Calculated properties

| Formula | Space group | Theory | Result |
|---|---|---|---|
| Ba6GaSb2 | P-62m | r2SCAN+rVV10 | minimum barium–antimony bond distance d_min 3.46 Å; minimum barium–gallium bond distance d_min 3.47 Å |
| UCu5 | No. 216 | DFT-r2SCAN | Cu–Cu nearest-neighbor distance 2.45 Å; minimum uranium–copper bond distance d_min 2.91 Å |
| Y3Hf3TaN8 | No. 166 | DFT-r2SCAN | minimum tantalum–nitrogen bond distance d_min 2.13 Å; minimum hafnium–nitrogen bond distance d_min 2.24 Å; minimum yttrium–nitrogen bond distance d_min 2.40 Å |
| Ni10GaB3 | No. 225 | DFT-r2SCAN | minimum nickel–boron bond distance d_min 2.04 Å; minimum nickel–gallium bond distance d_min 2.37 Å |
| YZn4Ga2 | No. 65 | DFT-r2SCAN | Ga–Ga nearest-neighbor distance 2.43 Å; minimum zinc–gallium bond distance d_min 2.51 Å; minimum yttrium–gallium bond distance d_min 3.10 Å |
| Tl2ZnVF6 | No. 225 | r2SCAN+U | minimum zinc–fluorine bond distance d_min 2.05 Å; minimum vanadium–fluorine bond distance d_min 2.11 Å; minimum thallium–fluorine bond distance d_min 2.94 Å |
| Hf6Sn2B | P-62m | DFT-r2SCAN | minimum hafnium–boron bond distance d_min 2.51 Å; minimum hafnium–tin bond distance d_min 2.96 Å |
| Rb2LaThS4 | No. 10 | r2SCAN+rVV10 | minimum thorium–sulfur bond distance d_min 2.82 Å; minimum lanthanum–sulfur bond distance d_min 2.92 Å; minimum rubidium–sulfur bond distance d_min 3.28 Å |
| MgZn2-type SmRu2 | - | DFT-r2SCAN | Ru–Ru nearest-neighbor distance 2.59 Å; minimum samarium–ruthenium bond distance d_min 3.10 Å |
| C7H4CoO2S | No. 15 | r2SCAN+rVV10 | minimum hydrogen–carbon bond distance d_min 1.08 Å; minimum carbon–oxygen bond distance d_min 1.26 Å; C–C nearest-neighbor distance 1.39 Å; minimum carbon–sulfur bond distance d_min 1.77 Å; minimum cobalt–oxygen bond distance d_min 1.97 Å |
| Ba2MgAlSi2 | No. 72 | DFT-r2SCAN | minimum aluminum–silicon bond distance d_min 2.64 Å; minimum magnesium–silicon bond distance d_min 2.76 Å; minimum barium–silicon bond distance d_min 3.33 Å |
| Sc(HCO2)3 | No. 167 | r2SCAN+rVV10 | minimum hydrogen–carbon bond distance d_min 1.10 Å; minimum carbon–oxygen bond distance d_min 1.26 Å; minimum scandium–oxygen bond distance d_min 2.08 Å |